At the r²SCAN level, Pt₈IrCoNb₂ (P4̄m2) (remark: doubtful: two programs disagree under PBEsol) shows a magnetic moment of 0.2 μ_B/atom. According to r²SCAN, GaIn₅Co₈Cr₂ (I4/mmm) has a magnetic moment of 0.6 μ_B/atom.